Simulation summary

Compound & Symmetry & Case & Method & Remark & Surface energy [J/m^2] \\
\hline
orthorhombic InRh$_3$Mg$_2$(100) surface & Cmmm & 11.0 Å thick film & HSEsol & doubtful: it includes the strain energy of another functional's geometry & 1.88 \\
CsYbS2 & R-3m & (11-20) surface, 4.0 Å film & PET-OMat-S (machine-learned potential) & - & 0.28 \\
Pd8Al2Sb & C2/m & (110) surface, 11.6 Å film & PET-MAD-S 1.6 (machine-learned potential) & - & 1.61 \\
Ta5Pd & Cmmm & (100) surface, 4.6 Å film & r²SCAN & - & 2.38 \\
tetragonal PdIr$_2$Ti$_3$(101) surface & P4/mmm & 11.1 Å thick film & r²SCAN+SOC & doubtful: it includes the strain energy of another functional's geometry & 2.38 \\
Y4AlSe2 & Cmcm & (010) surface, 13.2 Å film & HISS & doubtful: it includes the strain energy of another functional's geometry & 0.99 \\
monoclinic strontium selenite(001) surface & P2$_1$/m & 18.7 Å thick film & WC & doubtful: it includes the strain energy of another functional's geometry & 0.35 \\
tetragonal Zn$_4$Sc$_5$La(110) surface & P4/mmm & 4.7 Å thick film & MACE-MPA-0 (machine-learned potential) & - & 1.07 \\
Mg6Pt2Ag & P-3m1 & (10-11) surface, 7.2 Å film & r²SCAN & - & 0.90 \\
trigonal Ti$_2$HfC$_2$N(11-20) surface & P3m1 & 7.8 Å thick film & PBEsol & - & 3.57 \\
orthorhombic InCu$_2$(001) surface & Cmcm & 4.3 Å thick film & HSE06 & doubtful: it includes the strain energy of another functional's geometry & 0.86 \\
tetragonal ZnTi$_8$(001) surface & I4/mmm & 7.8 Å thick film & BEEF-vdW & doubtful: it includes the strain energy of another functional's geometry & 1.75 \\
tetragonal Sn$_2$Ta(101) surface & I4/mcm & 8.6 Å thick film & optB88-vdW & doubtful: it includes the strain energy of another functional's geometry & 1.03 \\
orthorhombic Zn$_4$CdS$_3$Te$_2$(010) surface & Imm2 & 8.1 Å thick film & r²SCAN+D3(BJ) & doubtful: it includes the strain energy of another functional's geometry & 0.49 \\
monoclinic In$_6$P$_2$As$_3$Sb(110) surface & P2/m & 10.3 Å thick film & LDA & doubtful: it includes the strain energy of another functional's geometry & 0.68 \\
Fe2Ni5 & C2/m & (100) surface, 5.0 Å film & PBEsol & - & 2.63 \\
TaPd3 & Pmmn & (001) surface, 9.7 Å film & r²SCAN & - & 1.84 \\
orthorhombic AlHg$_2$KS$_4$(010) surface & I222 & 11.2 Å thick film & PBEsol & - & 0.17 \\
trigonal NiCo$_4$Fe(11-20) surface & P3m1 & 6.1 Å thick film & r²SCAN & doubtful: the cells may differ in a second way, such as a distortion that only some of them made, so their differences needn't come from the stated change & 2.37 \\
orthorhombic bismuth cobaltite(100) surface & Pnma & 10.9 Å thick film & HSE06 & - & 0.97 \\
Zr2Ru3PdSi3 & Amm2 & (010) surface, 5.4 Å film & PBEsol & - & 2.54 \\
rhombohedral Cu$_2$Ir$_3$(10-11) surface & R-3m & 9.2 Å thick film & BEEF-vdW & doubtful: it includes the strain energy of another functional's geometry & 2.39 \\
YPdGe2 & P21/m & (110) surface, 8.6 Å film & MACE-MPA-0 (machine-learned potential) & - & 0.79 \\
tetragonal CoLaSb$_2$(100) surface & P4/nmm & 4.3 Å thick film & PET-OMat-S (machine-learned potential) & - & 0.63 \\
trigonal AlIn$_3$As$_4$(11-20) surface & P3m1 & 8.4 Å thick film & optPBE-vdW & doubtful: it includes the strain energy of another functional's geometry & 0.51 \\
Zr3O & R-3c & (10-10) surface, 6.5 Å film & PBEsol & - & 1.98 \\
monoclinic Zr$_2$Sc$_6$O(100) surface & C2/m & 5.8 Å thick film & HSE06 & doubtful: it includes the strain energy of another functional's geometry & 1.40 \\
rhombohedral Al$_4$GaAsSb$_4$(11-20) surface & R3m & 6.4 Å thick film & PBEsol & - & 0.63 \\
TaPd5Al4 & P4/mmm & (110) surface, 4.2 Å film & HSE06 & doubtful: it includes the strain energy of another functional's geometry & 1.55 \\
rhombohedral RbBrF$_2$(11-20) surface & R-3m & 9.1 Å thick film & r²SCAN+D3(BJ) & - & 0.21 \\
rutile tungsten dioxide(101) surface & - & 7.1 Å thick film & r²SCAN & - & 1.68 \\
tetragonal germanium ditelluride(110) surface & I-42d & 20.5 Å thick film & PBEsol & - & 0.33 \\